Computed values

With HSE06, we obtain for K₂ZnZrS₄ in No. 10 (remark: without LO-TO splitting) a highest optical phonon frequency at Γ of 330 cm-1.

Calculations on NaIrF₆ in No. 148 (-1.5% [11̄00] uniaxial strain) with PBEsol (remark: without LO-TO splitting) yield a highest optical phonon frequency at Γ of 659 cm-1.

Calculations on PbSi₆C in No. 156 with HSE06 (remark: without LO-TO splitting) yield a highest optical phonon frequency at Γ of 664 cm-1.

Calculations on ScRhAu₂ in No. 123 (+1.5% [110] uniaxial strain) with HSE06 (remark: without LO-TO splitting) yield a highest optical phonon frequency at Γ of 222 cm-1.

With SevenNet-l3i5+D3(BJ) (machine-learned potential), we obtain for ordered HgBr₁.₅I₀.₅ in No. 8 (P = 1 GPa) (remark: without LO-TO splitting) a highest optical phonon frequency at Γ of 207 cm-1.

Calculations on GeSb₂S₄ in No. 166 (under biaxial strain of -3% in the (0001) plane) with LDA (remark: without LO-TO splitting) yield a highest optical phonon frequency at Γ of 308 cm-1.

Calculations on SrFe₂S₄ in No. 87 with HSE06 (remark: without LO-TO splitting) yield a highest optical phonon frequency at Γ of 395 cm-1.

Calculations on YSc₄ in No. 139 with MACE-MPA-0 (machine-learned potential) (remark: without LO-TO splitting) yield a highest optical phonon frequency at Γ of 198 cm-1.

Calculations on Hf2SnN in P63/mmc (on the lattice of Hf2GeN) with HSE06 (remark: without LO-TO splitting) yield a highest optical phonon frequency at Γ of 592 cm-1.

With HSE06, we obtain for VCr₃B₂ in No. 42 (+0.8% [001] uniaxial strain) (remark: without LO-TO splitting) a highest optical phonon frequency at Γ of 710 cm-1.

Calculations on FrNa₃I₄ in No. 65 with r2SCAN (remark: without LO-TO splitting) yield a highest optical phonon frequency at Γ of 148 cm-1.

With r2SCAN, we obtain for KNaMg₂Bi₂ in No. 99 (remark: without LO-TO splitting) a highest optical phonon frequency at Γ of 257 cm-1.

Calculations on In₂AlGaS₄ in No. 5 with PBEsol (remark: without LO-TO splitting) yield a highest optical phonon frequency at Γ of 455 cm-1.

Calculations on LaSc₅O₉ in No. 8 with r2SCAN (remark: without LO-TO splitting) yield a highest optical phonon frequency at Γ of 675 cm-1.

With HSE06, we obtain for Rb₂AuBr in No. 63 (at the lattice parameters of Rb₂AuCl) (remark: without LO-TO splitting) a highest optical phonon frequency at Γ of 114 cm-1.

With rVV10, we obtain for ordered InSe₂.₅S₀.₅ in No. 1 (remark: without LO-TO splitting) a highest optical phonon frequency at Γ of 268 cm-1.